PBEsol gives InGaAl6As6BiSb (Cm, no. 8) a mixing energy relative to In2Al6As6BiSb and Ga2Al6As6BiSb in the Cm structure of -0.549 meV atom⁻¹.